crystal	symmetry	system	functional	remark	result
CaPdCd	Pnma	r2SCAN structure, axes b < a < c	r2SCAN	-	ballistic conductance per unit area across the (111) plane 0.502 ×10¹⁵ S/m²
La3HfBi5	P6_3/mcm	r2SCAN structure	HSE06	without dispersion, so weakly bound layers or chains may lie too far apart	ballistic conductance per unit area across the (0001) plane 0.264 ×10¹⁵ S/m²; ballistic conductance per unit area across the (10-10) plane 0.105 ×10¹⁵ S/m²; ballistic conductance per unit area across the (11-20) plane 0.107 ×10¹⁵ S/m²; ballistic conductance per unit area across the (10-11) plane 0.233 ×10¹⁵ S/m²
LuZn12	I4/mmm	r2SCAN structure	PBEsol	-	ballistic conductance per unit area across the (001) plane 0.598 ×10¹⁵ S/m²; ballistic conductance per unit area across the (100) plane 0.407 ×10¹⁵ S/m²; ballistic conductance per unit area across the (110) plane 0.423 ×10¹⁵ S/m²; ballistic conductance per unit area across the (101) plane 0.558 ×10¹⁵ S/m²; ballistic conductance per unit area across the (111) plane 0.534 ×10¹⁵ S/m²
Lu5Pb3	P6_3/mcm	r2SCAN structure	r²SCAN with spin–orbit coupling	-	ballistic conductance per unit area across the (0001) plane 0.207 ×10¹⁵ S/m²; ballistic conductance per unit area across the (10-10) plane 0.139 ×10¹⁵ S/m²; ballistic conductance per unit area across the (11-20) plane 0.142 ×10¹⁵ S/m²; ballistic conductance per unit area across the (10-11) plane 0.186 ×10¹⁵ S/m²
MgNi3B2	P6422	r2SCAN structure	HSE06	-	ballistic conductance per unit area across the (0001) plane 0.212 ×10¹⁵ S/m²; ballistic conductance per unit area across the (10-10) plane 0.124 ×10¹⁵ S/m²; ballistic conductance per unit area across the (11-20) plane 0.127 ×10¹⁵ S/m²; ballistic conductance per unit area across the (10-11) plane 0.148 ×10¹⁵ S/m²
Cu3Au-type ZrIr3	-	-	r2SCAN	not checked against measurements	ballistic conductance per unit area across the (001) plane 0.905 ×10¹⁵ S/m²; ballistic conductance per unit area across the (110) plane 0.879 ×10¹⁵ S/m²; ballistic conductance per unit area across the (111) plane 0.889 ×10¹⁵ S/m²; average Sharvin conductance per unit area over all plane orientations 0.892 ×10¹⁵ S/m²
LaZn2	Imma	r2SCAN structure, axes a < c < b	HSE06	-	ballistic conductance per unit area across the (111) plane 0.516 ×10¹⁵ S/m²
Li2AgAl	F-43m	r2SCAN structure	HSE06	-	ballistic conductance per unit area across the (001) plane 0.852 ×10¹⁵ S/m²; ballistic conductance per unit area across the (110) plane 0.830 ×10¹⁵ S/m²; ballistic conductance per unit area across the (111) plane 0.859 ×10¹⁵ S/m²
HfBe2	P6/mmm	-	r²SCAN with spin–orbit coupling	not checked against measurements; the lattice has imaginary phonons at 295 K in one or more functionals	ballistic conductance per unit area across the (0001) plane 0.932 ×10¹⁵ S/m²; ballistic conductance per unit area across the (10-10) plane 0.724 ×10¹⁵ S/m²; ballistic conductance per unit area across the (11-20) plane 0.735 ×10¹⁵ S/m²; ballistic conductance per unit area across the (10-11) plane 0.885 ×10¹⁵ S/m²; average Sharvin conductance per unit area over all plane orientations 0.825 ×10¹⁵ S/m²
PtHg4	Im-3m	r2SCAN structure	LAK	-	ballistic conductance per unit area across the (001) plane 0.220 ×10¹⁵ S/m²; ballistic conductance per unit area across the (110) plane 0.224 ×10¹⁵ S/m²; ballistic conductance per unit area across the (111) plane 0.234 ×10¹⁵ S/m²
Li3Ga2	R-3m	r2SCAN structure	r²SCAN with spin–orbit coupling	-	ballistic conductance per unit area across the (0001) plane 0.425 ×10¹⁵ S/m²; ballistic conductance per unit area across the (10-10) plane 0.496 ×10¹⁵ S/m²; ballistic conductance per unit area across the (11-20) plane 0.493 ×10¹⁵ S/m²; ballistic conductance per unit area across the (10-11) plane 0.480 ×10¹⁵ S/m²
Sr3Sn5	Cmcm	r2SCAN structure, axes b < a < c	r2SCAN	-	ballistic conductance per unit area across the (001) plane 0.256 ×10¹⁵ S/m²; ballistic conductance per unit area across the (100) plane 0.177 ×10¹⁵ S/m²; ballistic conductance per unit area across the (010) plane 0.238 ×10¹⁵ S/m²; ballistic conductance per unit area across the (110) plane 0.236 ×10¹⁵ S/m²; ballistic conductance per unit area across the (101) plane 0.213 ×10¹⁵ S/m²; ballistic conductance per unit area across the (011) plane 0.252 ×10¹⁵ S/m²